## clean Cu(111) surface, surface Cu atom (bonded to 9 Cu, and to Mo of the adsorbate; 0.1 Å below the adsorbate-free surface's top heavy atom; one of 2 alike) beside the adsorbed product of the step MoCl3* → MoCl2* + Cl* (earlier: MoCl5 dissociates at its bond to Cl, then the fragment gives Cl to the face), adsorption density 1.14 nm⁻²
r2SCAN ΔSCF on r2SCAN+rVV10 geometries results
remark: its lab check passed, but had no case like this; the product may have lower forms
Cu 2p3/2 XPS peak position on a Fermi-referenced binding-energy scale calibrated with one measured line: 932.83 eV
Cu 2p3/2 relative binding energy (substrate line set to zero): 0.03 eV
initial-state component of the Cu 2p3/2 binding energy shift with respect to the substrate line: 0.15 eV
final-state contribution to the Cu 2p3/2 core-level shift relative to the substrate peak: -0.12 eV